Calculated properties

gamma-SnF₂ by r2SCAN → highest lattice vibrational frequency 507 1/cm, highest longitudinal-optic mode frequency at the Brillouin zone centre 507 1/cm
Zn₂Co₃O₈ [P-1, No. 2] by r2SCAN+U → highest lattice vibrational frequency 739 1/cm, highest longitudinal-optic mode frequency at the Brillouin zone centre 729 1/cm, average phonon frequency ⟨ω⟩ 413 1/cm, Debye temp. (from avg. phonon frequency) 791 K, width of the widest forbidden frequency range between phonon bands 27 1/cm, zero-point energy 76.7 meV/atom
Ag₄(SO₄)Te [P2₁3, No. 198] by r2SCAN → highest lattice vibrational frequency 1140 1/cm, highest longitudinal-optic mode frequency at the Brillouin zone centre 1140 1/cm, average phonon frequency ⟨ω⟩ 298 1/cm, Debye temp. (from avg. phonon frequency) 572 K, width of the widest forbidden frequency range between phonon bands 339 1/cm, zero-point energy 55.5 meV/atom
HfTa₃C₄ [Pm-3m, No. 221] by r2SCAN → highest lattice vibrational frequency 740 1/cm, average phonon frequency ⟨ω⟩ 368 1/cm, Debye temp. (from avg. phonon frequency) 706 K, width of the widest forbidden frequency range between phonon bands 317 1/cm, zero-point energy 68.5 meV/atom, specific heat capacity at constant volume c_V (T = 298 K) 0.193 J g⁻¹ K⁻¹